Formula, System, Functional, Remark, Result
"hydroxylated α-Al2O3(0001), with 15.3 bridging OH per nm²", "C atom (bonded to 3 H and B; one of 3 alike) of intact adsorbed BMe3, coverage 0.73 per nm²", HSE06 ΔSCF on r²SCAN+rVV10 geometries, "its lab check passed, but had no case like this", "core-level C 1s binding energy (from the vacuum level of the adsorbate-free surface, calibrated to one measured line) 287.90 eV"
α-cristobalite SiO₂(101) surface with 4.9 single silanol groups per nm², "C atom (in C5H13O2Si; bonded to 2 H, C and Si) of the adsorbed product of the step O-H* + Si(nPr)(OMe)3 → O-Si(nPr)(OMe)2* + MeOH, adsorption density 0.61 nm⁻²", r²SCAN ΔSCF on r²SCAN+rVV10 geometries, "its lab check passed, but had no case like this; the product may have lower forms", "core-level C 1s binding energy (from the vacuum level of the adsorbate-free surface, calibrated to one measured line) 290.21 eV"
"(OH + H)/Si(100)-(2×1) (one pair per dimer, all OH on one side of the row)", "C atom (in CO; bonded to O, and to 2 Si of the surface) of reacted CO (inserted into a surface Si-Si bond), adsorption density 0.85 nm⁻²", r²SCAN ΔSCF on r²SCAN+rVV10 geometries, "other products may be lower; less sure, as electrons probably drifted into a level that the hole pulls down", "core-level C 1s binding energy (from the vacuum level of the adsorbate-free surface, calibrated to one measured line) 289.77 eV"
AlN(0001) with 75% NH₂ and 25% NH₃ on the top-layer Al sites, "C atom (in C4HF5; bonded to F and 2 C, and to N of the surface) of reacted hexafluorobutadiene (split into C4HF5 (with H from the slab, on N) and F (with no bond to the surface)), adsorption density 1.00 nm⁻²", HSE06 ΔSCF on r²SCAN+rVV10 geometries, "its lab check passed, but had no case like this; the slab has an unscreened polarization field; the slab's own field lowers the top's lines by roughly 0.55 eV against the substrate's; other products may be lower", "core-level C 1s binding energy (from the vacuum level of the adsorbate-free surface, calibrated to one measured line) 292.48 eV"
bare Mo(110), "C atom (bonded to H, 2 C and Hf; C-C 1.41 to 1.42 Å, C-Hf 2.53 Å; one of 5 alike) of intact adsorbed HfCp2Me2, coverage 0.89 per nm²", r²SCAN ΔSCF on r²SCAN+rVV10 geometries, "its lab check passed, but had no case like this; partly dissociated, with a bond stretched by over 18%; at best metastable, as a reacted form is lower", "core-level C 1s binding energy (from the Fermi level, calibrated to one measured line) 284.98 eV"
amorphous HfO2 with 6.7 OH per nm², "C atom (in C5HF6O2; bonded to 3 F and C; one of 2 alike) of reacted hexafluoroacetylacetone (enol) (split into C5HF6O2 (on Hf) and H (on O)), coverage 0.84 per nm²", PBEsol ΔSCF on r²SCAN+rVV10 geometries, "its lab check passed, but had no case like this; one small patch, and a learned potential made the glass; other products may be lower", "core-level C 1s binding energy (from the vacuum level of the adsorbate-free surface, calibrated to one measured line) 296.63 eV"
amorphous Si3N4 with 4.3 NH2 and 4.3 NH per nm², "C atom (in CH3; bonded to 3 H, and to Si of the surface) of reacted InMe3 (split into C2H6In (on N) and CH3 (on Si)), coverage 0.86 per nm²", r²SCAN ΔSCF on r²SCAN+rVV10 geometries, "its lab check passed, but had no case like this; one small patch, and a learned potential made the glass; the surface is metastable, as it has a lower form; other products may be lower", "core-level C 1s binding energy (from the vacuum level of the adsorbate-free surface, calibrated to one measured line) 288.27 eV"
bare Ir(111), "C atom (in C2H5; bonded to 3 H and C) of reacted ZnEt2 (split into C2H5Zn (on Ir) and C2H5 (on Ir)), coverage 0.98 per nm²", PBEsol ΔSCF on r²SCAN+rVV10 geometries, "its lab check passed, but had no case like this; other products may be lower", "core-level C 1s binding energy (from the Fermi level, calibrated to one measured line) 283.46 eV"
gaseous triisopropylaluminium (Al(iPr)3), "C atom (bonded to H, 2 C and Al; one of 3 alike), isolated gas-phase molecule", PBEsol ΔSCF on r²SCAN+rVV10 geometries, "its lab check passed, but lacked some of these elements", "core-level C 1s binding energy (from the vacuum level, calibrated to one measured line) 289.46 eV; core-level C 1s binding-energy shift (relative to C bonded to 4 H in gaseous CH4) -1.38 eV"
uncovered (110) face of tungsten, "C atom (in C2H6N; bonded to 3 H and N; one of 2 alike) of reacted Ta(NMe2)5 (split into C8H24N4Ta (on W) and C2H6N (on W)), adsorption density 0.88 nm⁻²", r²SCAN ΔSCF on r²SCAN+rVV10 geometries, "its lab check passed, but had no case like this; other products may be lower", "core-level C 1s binding energy (from the Fermi level, calibrated to one measured line) 285.65 eV"
bare monoclinic ZrO2(-111), "C atom (bonded to H, N and C; one of 2 alike) of intact adsorbed pyridine, coverage 0.75 per nm²", HSE06 ΔSCF on r²SCAN+rVV10 geometries, "its lab check passed, but had no case like this", "core-level C 1s binding energy (from the vacuum level of the adsorbate-free surface, calibrated to one measured line) 291.45 eV"
gaseous (tert-butylimido)tris(diethylamido)tantalum (Ta(NtBu)(NEt2)3), "C atom (bonded to 2 H, N and C; one of 6 alike), isolated gas-phase molecule", HSE06 ΔSCF on r²SCAN+rVV10 geometries, "its lab check passed, but lacked some of these elements", "core-level C 1s binding energy (from the vacuum level, calibrated to one measured line) 290.73 eV; core-level C 1s binding-energy shift (relative to C bonded to 4 H in gaseous CH4) -0.11 eV"